Calculated properties

According to DFT (LDA), Ge3 Ni1 Pt1 (#156) (remark: doubtful: it includes the strain energy of another functional's geometry) has an E$_f$ of -0.1 eV per atom.

At the DFT-r2SCAN level, KBaSnNbO6 (F-43m) shows an E$_f$ of -2.7 eV per atom.

At the PBE+U level, Ca1 Cr2 O10 P2 (#70) shows an E$_f$ of -2.6 eV per atom.

At the LAK level, Cu3 Ni3 Sb2 (#25) (remark: doubtful: it includes the strain energy of another functional's geometry) shows an E$_f$ of 0.1 eV per atom.